| Compound | Space group | Case | Theory | Remark | Result |
|---|---|---|---|---|---|
| ordered Sc0.375In0.375Al0.125Ga0.125N | P2/m | - | r²SCAN+D3(BJ) | - | highest zone-centre vibration of the computed cell 670.9 cm⁻¹; energy of mixing from Sc3In3Ga2N8 and Sc3In3Al2N8 in the P2/m structure 0.105 meV/atom |
| In2AuSn2 | P3m1 | - | PET-OMat-S (machine-learned potential) | - | elastic constant C44 12.03 GPa; Poisson's ratio (Hill average) 0.419; longitudinal speed of sound in a polycrystal 2.545 km/s; transverse speed of sound in a polycrystal 0.952 km/s; elastic Debye temperature 106.9 K |
| Ta4Cu3 | P6/mmm | - | HSEsol | - | volume 14.9 Å³ per atom |
| ordered Rb0.5K0.5ZnF3 | Fm-3m | - | r2SCAN | - | mean electron mass 0.45 electron masses |
| HfCu5Al | P4/mmm | - | LDA | - | calculated band gap 0.00 eV |
| ordered CsGaBr0.5Cl2.5 | P1 | +2% biaxial strain in the (001) plane, other dimensions held | PBEsol | - | mean distance to the nearest neighbour 2.520 Å; shortest distance from Cs to its first shell of neighbours 3.528 Å; longest distance from Cs to its first shell of neighbours 3.984 Å |
| FeAu5 | Cmmm | on the lattice of PdAu5 | HSE06 | - | density of states within about 0.2 eV of the Fermi level 0.242 states/eV per atom; spin polarisation near the Fermi level -5.55 %; largest spin moment on one atom 3.682 μB |
| BaPtAu4 | Cmmm | at 1 GPa | SevenNet-0 (machine-learned potential) | - | volume 22.2 Å³ per atom |
| ZrVAs2 | P63mc | - | PBEsol+SOC | not the ground state | net moment 0.37 μB per atom |
| ordered Si0.5Sn0.5 | Pmma | - | GFN1-xTB (tight binding) | - | volume 26.9 Å³ per atom |
| AuSnSb | P3m1 | at 1.5 GPa | MS-PBEl | - | volume 24.1 Å³ per atom |
| stannite-type Ag2ZnSnS4 | - | +1% biaxial strain in the (110) plane, other dimensions held | LDA | - | energy relative to the unstrained cell 1.998 meV/atom; mean in-plane stress, positive in tension 1.633 GPa |